{"compound": "N2H4 adsorbed on the Mo(110) surface precovered with 5.3 × 10^14 Cl atoms/cm²", "system": "1.12 nm² of surface per periodic cell", "method": "rev-vdW-DF2", "net Bader charge on the adsorbate [e]": 0.11, "work function change on adsorption [eV]": -0.83, "highest harmonic wavenumber of the adsorbate [cm-1]": 3365}